LDA run on C2N3Ta3Zr2 (I4mm, tetragonal) (remark: doubtful: it includes the strain energy of another functional's geometry) finished: E_f = -1.27 eV per atom
rev-vdW-DF2 run on MoO6W (Pm, monoclinic), under biaxial strain of +2.4% in the (001) plane finished: volume per atom = 12.9 Å³ per atom
r2SCAN run on SiGe (R-3m) finished: E_f = 0.02 eV per atom
PET-MAD-S 1.6 (machine-learned potential) run on Hf2N3Ti (Immm, orthorhombic), under biaxial strain of +3% in the (010) plane finished: volume per atom = 11.6 Å³ per atom
PBEsol run on Se4VZr (Pc, monoclinic) finished: E_f = -0.85 eV per atom
HSE06 run on Al3O6Sc (R3, rhombohedral) finished: calculated smallest direct gap = 7.197 eV
PBEsol run on FePtNi6 (P4/mmm), +2.4% shear strain between [110] and [001] finished: electronic density of states near the Fermi level (within about 0.2 eV) = 1.248 states/eV per atom, spin polarization near EF = -61.42 %, maximum spin magnetic moment on a single atom = 2.808 μB, strain energy = 2.727 meV atom⁻¹, tangential stress = 3.292 GPa
PBEsol run on Ge3Ni3PtSi (Pm, monoclinic), under uniaxial strain of -0.8% in the [001] direction finished: electronic density of states near the Fermi level (within about 0.2 eV) = 0.305 states/eV per atom, strain energy = 0.397 meV atom⁻¹, uniaxial normal stress (compression negative) = -1.135 GPa